rock-salt tin antimonide / HSE06 hybrid DFT / heat of formation 0.05 eV per atom
LaPtBiO6 (P312) / GGA-PBEsol / heat of formation -1.64 eV per atom
AgAu3TeSe (Cm) / r2SCAN+D3(BJ) / heat of formation -0.01 eV per atom
LaAuO (P4/nmm) / r2SCAN meta-GGA / heat of formation -2.41 eV per atom